{"compound": "the reaction cyclo[CCCHCHCH]* → CHCHCHCC* on Si-terminated CoSi2(111)", "method": "optB88-vdW//rev-vdW-DF2", "remark": "the same calculation in rev-vdW-DF2 missed its lab check", "activation energy (Ea) relative to the adsorbed reactant state [eV]": 1.52}
{"compound": "dissociation of adsorbed Nb(CH3)3Cl into adsorbed Nb(CH3)2Cl and CH3 on the Si-terminated NbSi2(10-12) surface", "method": "RPBE//rev-vdW-DF2", "remark": "the path may rise further; the barrier may be too low, as DFT didn't follow the whole path; only an estimate, as no saddle converged", "activation energy (Ea) relative to the adsorbed reactant state [eV]": 0.04}
{"compound": "the reaction CCHC(CC)CHCHCC* → CCHCCHCHCC* + C2* on Ru(0001)", "method": "optB88-vdW//rev-vdW-DF2", "remark": "the same calculation in rev-vdW-DF2 missed its lab check", "activation energy (Ea) relative to the adsorbed reactant state [eV]": 1.23}
{"compound": "*N(CH3)3 → *CH3N(CH2)CH3 + *H over Ni(111)", "method": "rev-vdW-DF2", "remark": "this method missed its lab check", "activation energy (Ea) relative to the adsorbed reactant state [eV]": 0.81, "transition-state level on the energy profile, with the gas-phase reactant as zero [eV]": -0.30}